First-principles data

Calculations on Cs3CaGe2Br9 (P-3m1) with r2SCAN+rVV10 yield an energy above hull of 23 meV/atom, a cohesive energy of 3.29 eV/atom and a density of 4.19 g/cm³.